Relaxed structures from a DFT study of Au on Si's site next to interstitial Fe in Si (Fd-3m)

They can include metastable forms and reference structures, such as a clean host or a free molecule. Learned potentials proposed many of the starting structures, and made any amorphous part.

A periodic cell (AuFeSi255, net moment 1 μB), relaxed in r2SCAN:
257
Lattice="-10.8885 10.8885 10.8885 10.8885 -10.8885 10.8885 10.8885 10.8885 -10.8885" pbc="T T T"
Si 10.885 8.168 -8.165
Si 9.524 6.807 -6.806
Si 14.969 6.805 -6.804
Si 9.524 12.247 -6.806
Si 5.484 5.436 -5.403
Si 10.887 5.448 -5.446
Si 8.162 8.167 -5.445
Si 5.443 10.884 -5.445
Si 8.164 13.608 -5.445
Si 4.09 4.075 -4.073
Si 9.53 4.087 -4.082
Si 14.971 4.084 -4.084
Si 6.83 6.805 -4.057
Si 12.248 6.807 -4.083
Si 9.525 9.529 -4.084
Si 6.805 12.247 -4.083
Si 5.446 2.719 -2.713
Si 10.888 2.729 -2.723
Si 16.334 2.723 -2.723
Si 2.723 5.442 -2.724
Si 8.183 5.446 -2.705
Si 13.61 5.445 -2.723
Si 5.443 8.168 -2.725
Si 10.888 8.169 -2.722
Si 8.168 10.892 -2.72
Si 5.443 13.608 -2.723
Si 4.078 1.359 -1.358
Si 9.517 1.369 -1.371
Si 14.974 1.363 -1.355
Si 20.412 1.361 -1.362
Si 6.806 4.087 -1.358
Si 12.25 4.085 -1.359
Si 4.082 6.807 -1.364
Si 9.537 6.808 -1.35
Si 6.804 9.53 -1.362
Si 4.081 12.247 -1.363
Si 6.802 14.968 -1.355
Si 4.08 17.692 -1.359
Si 1.356 20.404 -1.35
Si 5.437 0.001 0.001
Si 10.886 0.035 -0.002
Si 21.773 -0.001 0.001
Si 2.717 2.723 0
Si 8.164 2.729 0.001
Si 13.61 2.724 0.001
Si 19.049 2.718 0
Si 5.442 5.448 0
Si 10.894 5.446 0.006
Si 2.722 8.168 -0.002
Si 8.166 8.169 0
Si 5.447 10.892 0
Si 2.721 13.609 -0.002
Si 5.441 16.332 0.001
Si 2.719 19.048 0.006
Si 4.08 -1.363 1.363
Si 20.411 -1.362 1.361
Si 9.472 -1.306 1.365
Si 1.358 1.36 1.361
Si 6.783 1.382 1.354
Si 12.258 1.363 1.371
Si 17.687 1.355 1.361
Si 4.076 4.089 1.358
Si 9.528 4.085 1.363
Si 14.972 4.084 1.362
Si 1.362 6.803 1.358
Si 6.805 6.807 1.36
Si 12.251 6.808 1.363
Si -1.351 9.516 1.357
Si 4.084 9.529 1.36
Si 9.527 9.53 1.361
Si 1.36 12.249 1.359
Si 6.81 12.255 1.361
Si 4.081 14.97 1.361
Si 1.357 17.691 1.363
Si 5.441 -2.724 2.723
Si 2.72 0 2.722
Si 8.125 0.041 2.737
Si 13.613 -0.001 2.725
Si 19.049 -0.004 2.724
Si -0.003 2.72 2.721
Si 5.431 2.734 2.724
Si 10.889 2.724 2.723
Si 16.332 2.72 2.722
Si 2.719 5.445 2.722
Si 8.165 5.445 2.722
Si 13.608 5.444 2.72
Si 0.005 8.16 2.72
Si 5.445 8.168 2.721
Si 10.886 8.168 2.723
Si -2.706 10.871 2.72
Si 2.722 10.888 2.72
Si 8.169 10.892 2.724
Si -0.001 13.612 2.718
Si 5.445 13.61 2.721
Si -2.725 16.331 2.723
Si 2.721 16.334 2.72
Si 15.017 -4.116 4.13
Si 1.359 -1.36 4.085
Si 6.802 -1.367 4.086
Si 12.245 -1.379 4.052
Si 17.682 -1.368 4.076
Si 4.081 1.361 4.083
Si 9.533 1.364 4.087
Si 14.973 1.361 4.085
Si 1.36 4.081 4.081
Si 6.804 4.085 4.083
Si 12.249 4.085 4.085
Si -1.36 6.803 4.081
Si 4.084 6.804 4.081
Si 9.524 6.806 4.085
Si 14.964 6.808 4.077
Si 1.362 9.525 4.081
Si 6.806 9.529 4.082
Si -1.359 12.247 4.079
Si 4.083 12.249 4.081
Si -4.074 14.964 4.091
Si 1.357 14.978 4.076
Si 6.805 14.969 4.085
Si 5.445 -5.444 5.444
Si 2.721 -2.721 5.445
Si 8.178 -2.728 5.434
Si 13.611 -2.738 5.427
Si -0.001 0.003 5.447
Si 5.442 0.001 5.446
Si 10.893 -0.012 5.435
Si 2.72 2.722 5.446
Si 8.164 2.723 5.446
Si 13.609 2.72 5.444
Si 0.001 5.443 5.442
Si 5.443 5.444 5.446
Si 10.885 5.445 5.446
Si 16.32 5.442 5.432
Si -2.724 8.165 5.437
Si 2.722 8.165 5.441
Si 8.161 8.166 5.448
Si 13.606 8.166 5.443
Si -5.442 10.879 5.447
Si 0 10.889 5.437
Si 5.445 10.889 5.443
Si -2.714 13.607 5.447
Si 2.724 13.623 5.431
Si 6.81 -4.084 6.8
Si 12.251 -4.086 6.8
Si 4.081 -1.36 6.807
Si 9.53 -1.365 6.8
Si 14.964 -1.368 6.795
Si 1.36 1.366 6.811
Si 6.805 1.36 6.807
Si 12.249 1.356 6.801
Si -1.356 4.08 6.803
Si 4.084 4.081 6.805
Si 9.524 4.084 6.808
Si 14.969 4.083 6.805
Si -4.105 6.812 6.784
Si 1.37 6.796 6.803
Si 6.799 6.805 6.811
Si 12.247 6.805 6.806
Si -1.371 9.537 6.797
Si 4.085 9.521 6.803
Si 9.524 9.528 6.804
Si 6.806 12.249 6.806
Si -4.087 12.252 6.803
Si 1.353 12.271 6.783
Si -2.764 5.429 8.126
Si -0.002 8.168 8.13
Si 2.736 10.93 8.124
Si 8.169 -5.446 8.162
Si 5.447 -2.722 8.162
Si 10.891 -2.726 8.163
Si 2.723 0.004 8.17
Si 8.168 -0.003 8.163
Si 13.611 -0.004 8.162
Si 0.004 2.732 8.178
Si 5.442 2.722 8.17
Si 10.887 2.719 8.163
Si 2.724 5.441 8.167
Si 8.16 5.442 8.17
Si 13.608 5.444 8.166
Si -5.452 8.165 8.165
Si 5.432 8.161 8.179
Si 10.884 8.165 8.167
Si -8.17 10.87 8.184
Si -2.728 10.893 8.161
Si 8.162 10.885 8.169
Si 6.806 -6.805 9.526
Si 12.247 -6.806 9.525
Si 4.084 -4.082 9.526
Si 9.527 -4.083 9.524
Si 1.36 -1.358 9.527
Si 6.804 -1.36 9.525
Si 12.248 -1.361 9.524
Si -1.358 1.366 9.531
Si 4.075 1.371 9.534
Si 9.525 1.362 9.525
Si 1.356 4.115 9.545
Si 6.793 4.09 9.534
Si 12.248 4.081 9.526
Si -1.417 6.802 9.472
Si 4.049 6.81 9.545
Si 9.523 6.805 9.528
Si -4.092 9.537 9.517
Si 6.799 9.523 9.531
Si 1.363 9.585 9.47
Si 5.444 -5.444 10.887
Si 10.886 -5.446 10.886
Si 2.722 -2.72 10.887
Si 8.166 -2.723 10.885
Si 0.002 0.004 10.892
Si 5.443 0.002 10.887
Si 10.888 -0.001 10.886
Si -2.71 2.732 10.894
Si 2.722 2.739 10.904
Si 8.162 2.722 10.887
Si 5.425 5.443 10.904
Si 10.885 5.443 10.887
Si -0.031 5.501 10.856
Si -2.758 8.169 10.886
Fe -0.013 8.181 10.871
Si 2.661 8.198 10.855
Si 8.161 8.163 10.892
Si 5.432 10.875 10.894
Si 9.524 -6.808 12.248
Si 6.805 -4.083 12.248
Si 4.082 -1.359 12.248
Si 6.83 1.335 12.249
Si -1.343 4.116 12.245
Si 9.524 4.083 12.247
Si 4.048 9.508 12.244
Si 1.362 1.366 12.252
Si 4.128 4.037 12.282
Si -4.085 6.796 12.259
Si 6.798 6.803 12.252
Au 1.487 6.678 12.378
Si 8.165 -5.445 13.609
Si 5.442 -2.722 13.607
Si 2.723 0.001 13.612
Si 0.014 2.739 13.612
Si 5.484 2.681 13.619
Si -2.722 5.441 13.614
Si -0.032 8.199 13.556
Si 5.425 8.151 13.611
Si 2.832 5.33 13.725
Si -1.344 6.809 14.94
Si 6.804 -6.806 14.97
Si 1.358 -1.359 14.971
Si 6.806 -1.365 14.967
Si -1.356 1.371 14.964
Si 4.089 1.351 14.979
Si 1.392 4.035 15.02
Si -0.003 0.002 16.333
Si -2.719 2.722 16.332
Si 0.014 5.442 16.316
Si 2.729 2.679 16.375
Si 4.078 -1.365 17.696
Si 1.359 1.334 17.72
Si -1.356 4.09 17.684
Si -0.003 2.722 19.052

A periodic cell (AuFeSi255, net moment 1 μB), relaxed in HSE06:
257
Lattice="-10.8781 10.8781 10.8781 10.8781 -10.8781 10.8781 10.8781 10.8781 -10.8781" pbc="T T T"
Si 10.875 8.16 -8.157
Si 9.515 6.801 -6.799
Si 14.955 6.798 -6.796
Si 9.516 12.234 -6.801
Si 5.485 5.431 -5.393
Si 10.878 5.444 -5.441
Si 8.155 8.16 -5.439
Si 8.157 13.593 -5.441
Si 4.087 4.071 -4.069
Si 9.521 4.084 -4.078
Si 14.958 4.082 -4.08
Si 12.237 6.801 -4.078
Si 9.516 9.52 -4.08
Si 6.798 12.234 -4.08
Si 6.828 6.798 -4.05
Si 5.441 2.717 -2.709
Si 10.88 2.729 -2.722
Si 16.322 2.722 -2.721
Si 2.721 5.437 -2.721
Si 8.178 5.441 -2.699
Si 13.598 5.441 -2.72
Si 5.439 8.16 -2.722
Si 10.878 8.162 -2.719
Si 8.16 10.881 -2.717
Si 5.436 13.593 -2.721
Si 4.074 1.358 -1.356
Si 9.505 1.373 -1.372
Si 14.965 1.365 -1.353
Si 6.799 4.084 -1.356
Si 12.24 4.083 -1.358
Si 4.078 6.801 -1.362
Si 6.797 9.52 -1.361
Si 4.077 12.234 -1.361
Si 6.793 14.95 -1.353
Si 4.075 17.674 -1.358
Si 9.531 6.803 -1.347
Si 1.356 20.384 -1.347
Si 5.43 0.002 0.003
Si 10.874 0.045 -0.004
Si 21.753 -0.001 0.001
Si 2.714 2.721 0
Si 8.156 2.729 0.003
Si 13.599 2.724 0.001
Si 19.033 2.716 0
Si 5.437 5.444 0
Si 10.885 5.441 0.008
Si 2.72 8.16 -0.002
Si 8.159 8.162 0.001
Si 5.442 10.881 0
Si 2.718 13.596 -0.002
Si 5.434 16.315 0.001
Si 2.717 19.029 0.008
Si 4.075 -1.362 1.363
Si 20.393 -1.36 1.36
Si 9.449 -1.291 1.374
Si 1.357 1.359 1.36
Si 6.773 1.385 1.354
Si 12.248 1.366 1.37
Si 17.673 1.354 1.36
Si 4.071 4.087 1.357
Si 9.52 4.083 1.363
Si 14.96 4.081 1.36
Si 1.362 6.796 1.357
Si 6.799 6.801 1.36
Si 12.24 6.802 1.363
Si -1.348 9.506 1.356
Si 4.081 9.52 1.358
Si 9.518 9.522 1.36
Si 1.359 12.237 1.358
Si 6.804 12.242 1.36
Si 4.077 14.955 1.36
Si 1.356 17.674 1.363
Si 5.434 -2.72 2.722
Si 2.717 0.001 2.721
Si 13.599 -0.002 2.722
Si 19.031 -0.005 2.721
Si 8.107 0.051 2.745
Si -0.003 2.718 2.719
Si 5.424 2.734 2.723
Si 10.878 2.724 2.722
Si 16.317 2.717 2.719
Si 2.717 5.441 2.72
Si 8.157 5.441 2.721
Si 13.595 5.439 2.718
Si 0.007 8.151 2.717
Si 5.44 8.161 2.719
Si 10.876 8.161 2.721
Si -2.7 10.858 2.718
Si 2.72 10.879 2.717
Si 8.163 10.883 2.721
Si -0.001 13.599 2.715
Si 5.441 13.598 2.719
Si -2.722 16.315 2.721
Si 2.719 16.319 2.718
Si 15.009 -4.117 4.131
Si 1.358 -1.358 4.081
Si 6.793 -1.366 4.087
Si 12.235 -1.377 4.05
Si 17.665 -1.368 4.072
Si 4.077 1.36 4.081
Si 9.524 1.365 4.087
Si 14.958 1.359 4.081
Si 1.36 4.076 4.077
Si 6.798 4.081 4.081
Si 12.238 4.081 4.082
Si -1.358 6.796 4.076
Si 4.082 6.798 4.077
Si 9.517 6.8 4.081
Si 14.949 6.802 4.072
Si 1.362 9.517 4.076
Si 6.802 9.52 4.077
Si -1.357 12.237 4.074
Si 4.08 12.238 4.077
Si -4.07 14.95 4.087
Si 1.356 14.965 4.072
Si 5.441 -5.438 5.439
Si 2.718 -2.717 5.441
Si 8.171 -2.726 5.431
Si 13.6 -2.738 5.421
Si -0.001 0.003 5.443
Si 5.436 0.001 5.444
Si 10.884 -0.013 5.431
Si 16.315 -0.005 5.438
Si 2.718 2.72 5.442
Si 8.157 2.722 5.444
Si 13.596 2.717 5.439
Si 0 5.437 5.435
Si 5.439 5.44 5.442
Si 10.875 5.44 5.441
Si 16.302 5.435 5.424
Si -2.723 8.156 5.43
Si 2.721 8.158 5.435
Si 8.155 8.159 5.443
Si 13.593 8.159 5.438
Si -5.437 10.868 5.442
Si 0.002 10.881 5.43
Si 5.443 10.88 5.437
Si -2.71 13.595 5.442
Si 2.723 13.613 5.424
Si 6.804 -4.079 6.795
Si 12.24 -4.082 6.794
Si 4.077 -1.358 6.803
Si 9.521 -1.363 6.795
Si 14.949 -1.368 6.788
Si 1.359 1.363 6.804
Si 6.798 1.36 6.803
Si 12.237 1.354 6.795
Si -1.354 4.072 6.794
Si 4.08 4.078 6.8
Si 9.516 4.081 6.803
Si 14.955 4.078 6.799
Si -4.105 6.805 6.774
Si 1.37 6.788 6.793
Si 6.795 6.799 6.804
Si 12.235 6.799 6.8
Si -1.373 9.531 6.785
Si 4.087 9.512 6.794
Si 9.516 9.52 6.798
Si -4.084 12.242 6.795
Si 6.802 12.239 6.798
Si 1.353 12.263 6.774
Si -2.771 5.414 8.108
Si -0.005 8.163 8.113
Si 2.744 10.929 8.108
Si 8.163 -5.44 8.154
Si 5.442 -2.719 8.156
Si 10.881 -2.723 8.155
Si 2.72 0.005 8.164
Si 8.16 -0.002 8.156
Si 13.599 -0.005 8.154
Si 0.006 2.728 8.171
Si 5.437 2.721 8.164
Si 10.877 2.716 8.156
Si 2.721 5.437 8.161
Si 8.153 5.438 8.164
Si 13.595 5.438 8.158
Si -5.449 8.156 8.156
Si 5.43 8.152 8.171
Si 10.875 8.158 8.159
Si -8.161 10.858 8.179
Si -2.726 10.884 8.153
Si 8.155 10.876 8.161
Si -1.429 6.785 9.45
Si 1.373 9.588 9.449
Si 9.516 -9.517 9.517
Si 6.802 -6.797 9.517
Si 12.236 -6.799 9.516
Si 4.081 -4.078 9.517
Si 9.518 -4.079 9.515
Si 1.359 -1.357 9.519
Si 6.797 -1.358 9.517
Si 12.237 -1.36 9.515
Si -1.357 1.364 9.522
Si 4.071 1.371 9.527
Si 9.516 1.361 9.517
Si 1.356 4.109 9.536
Si 6.787 4.087 9.527
Si 12.236 4.077 9.517
Si 4.049 6.802 9.536
Si 9.515 6.799 9.519
Si -4.093 9.531 9.506
Si 6.794 9.515 9.522
Si -0.038 5.487 10.84
Si 2.671 8.197 10.84
Si 5.44 -5.438 10.876
Si 10.876 -5.44 10.876
Si 2.72 -2.717 10.877
Si 8.159 -2.72 10.875
Si 0.003 0.004 10.882
Si 5.439 0.003 10.877
Si 10.878 -0.001 10.875
Si -2.708 2.728 10.885
Si 2.722 2.738 10.897
Si 8.155 2.719 10.877
Si 5.42 5.437 10.897
Si 10.875 5.438 10.877
Si -2.765 8.163 10.874
Fe -0.007 8.166 10.87
Si 8.154 8.155 10.882
Si 5.43 10.866 10.884
Si 9.517 -6.801 12.237
Si 6.799 -4.079 12.236
Si 4.078 -1.357 12.236
Si 6.828 1.33 12.239
Si 1.362 1.365 12.24
Si -1.343 4.109 12.235
Si 9.515 4.08 12.236
Si -4.086 6.788 12.248
Si 6.793 6.796 12.24
Si 4.049 9.501 12.235
Si 4.13 4.028 12.276
Au 1.499 6.66 12.377
Si 8.157 -5.44 13.596
Si 5.437 -2.72 13.593
Si 2.721 0.002 13.6
Si 0.018 2.738 13.6
Si 5.485 2.673 13.606
Si -2.718 5.437 13.6
Si 5.42 8.14 13.6
Si -0.038 8.196 13.55
Si 2.844 5.313 13.724
Si -1.352 1.371 14.95
Si -1.343 6.802 14.928
Si 6.798 -6.8 14.955
Si 1.357 -1.357 14.957
Si 6.799 -1.363 14.952
Si 4.087 1.349 14.966
Si 1.397 4.027 15.01
Si -4.079 4.078 14.959
Si -0.002 0.003 16.317
Si -2.715 2.721 16.316
Si 0.018 5.436 16.299
Si 2.727 2.673 16.364
Si 4.074 -1.363 17.678
Si 1.36 1.33 17.707
Si -1.352 4.087 17.666
Si -0.001 2.719 19.034

A periodic cell (AuFeSi255, net moment 3 μB), relaxed in HSE06:
257
Lattice="-10.8781 10.8781 10.8781 10.8781 -10.8781 10.8781 10.8781 10.8781 -10.8781" pbc="T T T"
Si 10.868 8.16 -8.161
Si 8.153 10.886 -8.153
Si 9.513 6.797 -6.799
Si 6.797 9.521 -6.797
Si 12.214 9.514 -6.783
Si 5.44 5.441 -5.44
Si 8.157 8.16 -5.439
Si 5.441 10.881 -5.433
Si 10.864 10.884 -5.426
Si 4.08 4.084 -4.079
Si 9.517 4.083 -4.078
Si 6.798 6.799 -4.079
Si 12.248 6.8 -4.097
Si 4.08 9.516 -4.079
Si 9.511 9.517 -4.073
Si 6.795 12.239 -4.067
Si 4.084 14.952 -4.064
Si 5.439 2.731 -2.718
Si 10.887 2.73 -2.724
Si 2.727 5.442 -2.711
Si 8.159 5.442 -2.719
Si 13.609 5.442 -2.738
Si 5.44 8.159 -2.718
Si 10.886 8.157 -2.73
Si 8.157 10.877 -2.712
Si 5.442 13.598 -2.695
Si 4.065 1.375 -1.37
Si 14.964 1.371 -1.368
Si 20.389 1.365 -1.363
Si 6.799 4.086 -1.356
Si 12.251 4.089 -1.367
Si 4.083 6.801 -1.354
Si 9.525 6.8 -1.364
Si 6.797 9.516 -1.355
Si 4.072 12.226 -1.357
Si 9.517 12.234 -1.353
Si 4.049 17.619 -1.37
Si 9.538 1.379 -1.348
Si 6.777 14.967 -1.308
Si 5.415 0.038 0.01
Si 10.929 0.043 0.001
Si 16.318 0.007 -0.003
Si 21.741 0.007 0.001
Si 2.712 2.734 0.001
Si 8.161 2.729 0.001
Si 13.62 2.741 -0.004
Si 5.44 5.443 0.005
Si 10.886 5.441 -0.004
Si 2.712 8.157 -0.003
Si 8.164 8.158 -0.001
Si 5.436 10.872 0.005
Si 2.676 13.546 0.001
Si 2.681 19.06 0.01
Si 5.365 16.255 0.079
Si 14.96 -1.353 1.36
Si 20.387 -1.355 1.363
Si 9.584 -1.294 1.361
Si 3.928 -1.209 1.409
Si 1.305 1.413 1.351
Si 6.808 1.368 1.368
Si 12.273 1.392 1.362
Si 17.675 1.366 1.36
Si 4.074 4.088 1.363
Si 9.525 4.085 1.361
Si 14.972 4.093 1.361
Si 1.353 6.8 1.36
Si 6.802 6.801 1.361
Si 12.245 6.798 1.359
Si 4.072 9.514 1.36
Si 9.525 9.515 1.36
Si 1.327 12.202 1.362
Si 6.799 12.23 1.363
Si 4.012 14.891 1.361
Si 1.351 17.667 1.368
Si 10.884 -2.721 2.72
Si 16.317 -2.717 2.719
Si 8.178 0.013 2.715
Si 13.604 0.006 2.724
Si 5.436 2.729 2.717
Si 10.887 2.727 2.72
Si 16.319 2.725 2.724
Si -0.035 2.754 2.729
Si 2.711 5.443 2.725
Si 8.16 5.442 2.718
Si 13.604 5.442 2.723
Si -0.006 8.156 2.724
Si 5.436 8.158 2.719
Si 10.884 8.156 2.72
Si -2.723 10.871 2.723
Si 2.713 10.87 2.724
Si 8.163 10.872 2.72
Si -0.008 13.588 2.72
Si 5.44 13.591 2.72
Si 2.705 16.297 2.715
Si 2.61 0.108 2.782
Si 6.792 -1.38 4.005
Si 14.959 -4.08 4.077
Si 12.243 -1.362 4.076
Si -1.37 1.369 4.089
Si 4.083 1.383 4.095
Si 9.525 1.37 4.082
Si 14.962 1.363 4.086
Si -4.08 4.081 4.09
Si 1.349 4.088 4.089
Si 6.8 4.083 4.079
Si 12.243 4.084 4.084
Si -1.362 6.798 4.09
Si 4.076 6.8 4.081
Si 9.517 6.801 4.077
Si -4.078 9.511 4.088
Si 1.355 9.513 4.086
Si 6.798 9.516 4.077
Si -1.365 12.232 4.084
Si 4.08 12.232 4.076
Si 9.528 12.225 4.081
Si 1.348 14.949 4.082
Si 2.738 -2.728 5.409
Si 8.154 -2.742 5.386
Si 13.601 -2.72 5.439
Si 5.447 -0.02 5.408
Si 10.879 -0.003 5.433
Si 8.158 2.722 5.437
Si 13.598 2.72 5.447
Si 5.437 5.44 5.439
Si 10.87 5.437 5.434
Si 2.716 8.156 5.445
Si 8.156 8.157 5.438
Si -5.436 10.871 5.448
Si -0.001 10.877 5.447
Si 5.439 10.874 5.439
Si 10.881 10.868 5.441
Si -2.718 13.605 5.434
Si 2.722 13.596 5.434
Si -0.003 16.317 5.437
Si 10.904 -5.443 5.45
Si -2.723 2.728 5.46
Si 2.713 2.732 5.452
Si -5.438 5.438 5.454
Si -0.009 5.442 5.46
Si -2.719 8.157 5.454
Si 8.161 13.57 5.451
Si 6.8 -4.082 6.771
Si 12.252 -4.082 6.806
Si 4.085 -1.366 6.779
Si 9.503 -1.373 6.766
Si 6.797 1.349 6.781
Si 1.357 1.361 6.804
Si 12.236 1.355 6.799
Si -1.37 4.088 6.83
Si 4.08 4.086 6.805
Si 9.513 4.079 6.8
Si -4.062 6.781 6.817
Si 1.358 6.802 6.811
Si 6.797 6.798 6.799
Si 12.219 6.804 6.791
Si -6.798 9.516 6.815
Si -1.355 9.513 6.814
Si 4.081 9.517 6.799
Si 9.513 9.517 6.8
Si 1.364 12.239 6.799
Si 6.801 12.222 6.807
Si -4.085 12.256 6.791
Si 4.092 14.972 6.766
Si 8.158 -5.439 8.141
Si 5.444 -2.725 8.14
Si 10.869 -2.723 8.141
Si 2.725 -0.007 8.148
Si 8.155 -0.012 8.14
Si 5.44 2.71 8.148
Si 13.548 5.415 8.141
Si -2.696 10.927 8.141
Si 5.441 13.606 8.141
Si 10.876 -8.158 8.157
Si 13.595 -0.008 8.157
Si 0 2.719 8.17
Si 10.866 2.71 8.155
Si -2.724 5.443 8.215
Si 2.72 5.44 8.166
Si 8.154 5.437 8.159
Si -5.426 8.145 8.158
Si -0.001 8.154 8.183
Si 5.438 8.157 8.161
Si 10.865 8.158 8.16
Si 2.726 10.88 8.157
Si 8.154 10.87 8.167
Si 6.798 -6.794 9.506
Si 12.232 -6.792 9.516
Si 4.084 -4.079 9.506
Si 9.513 -4.08 9.506
Si 1.365 -1.365 9.512
Si 6.797 -1.366 9.506
Si 12.226 -1.367 9.51
Si 9.508 1.346 9.511
Si 4.083 1.353 9.512
Si 1.363 4.08 9.526
Si 6.797 4.071 9.514
Si 12.217 4.059 9.53
Si 4.081 6.799 9.523
Si 9.511 6.797 9.522
Si -4.022 9.548 9.509
Si 1.371 9.524 9.521
Si 6.796 9.514 9.524
Si -1.37 6.82 9.57
Si 8.152 -8.151 10.875
Si 5.445 -5.433 10.871
Si 10.87 -5.433 10.875
Si 2.726 -2.724 10.872
Si 8.152 -2.727 10.871
Si 0.008 -0.007 10.876
Si 5.443 -0.007 10.872
Si 10.855 -0.024 10.874
Si -2.712 2.715 10.893
Si 2.726 2.711 10.876
Si 8.156 2.711 10.874
Si 0.004 5.431 10.893
Si 5.439 5.433 10.877
Si 10.868 5.436 10.879
Fe -5.497 8.214 10.939
Si 2.724 8.16 10.883
Si 8.153 8.157 10.884
Si -2.658 8.232 10.956
Si 9.497 -6.778 12.236
Si 6.798 -4.079 12.236
Si 4.095 -1.376 12.235
Si 9.504 -1.375 12.239
Si 1.397 1.321 12.236
Si 6.798 1.352 12.237
Si 4.082 4.072 12.238
Si 9.512 4.072 12.239
Si 1.367 6.798 12.241
Si 6.795 6.795 12.239
Si -1.286 4.005 12.252
Au -3.968 6.688 12.278
Si -5.518 8.235 13.48
Si 8.148 -5.429 13.606
Si 5.446 -2.727 13.602
Si 2.745 -0.026 13.6
Si 0.056 2.663 13.603
Si 5.441 2.712 13.598
Si -2.607 5.325 13.613
Si 2.725 5.434 13.598
Si 8.155 5.437 13.596
Si -4.043 4.049 14.949
Si -6.78 6.804 14.884
Si -1.331 6.761 14.949
Si 4.085 -4.082 14.966
Si 1.368 -1.367 14.962
Si 4.086 1.35 14.962
Si 1.372 4.069 14.959
Si 6.796 4.08 14.955
Si 2.726 -2.724 16.326
Si 2.729 2.716 16.319
Si -5.418 5.443 16.264
Si 1.357 1.362 17.672
Si -1.356 4.075 17.667
Si 2.714 0.005 19.035
Si 1.344 -1.346 20.386
